Computed values

trigonal Rb6TeSe5 in P31m, no. 157
functional: PBEsol+D3(BJ)
remark: doubtful: it includes the strain energy of another functional's geometry
ΔHf: -0.88 eV atom⁻¹

orthorhombic Ba6Mg2In in Fmmm, no. 69
functional: HSE06
remark: doubtful: it includes the strain energy of another functional's geometry
ΔHf: -0.16 eV atom⁻¹